DFT results

A15 V3Au (Pm-3n), Ti substituting for Au, 1 in 8 / r2SCAN+SOC / DOS near EF (about ±0.4 eV): 1.222 states/eV per atom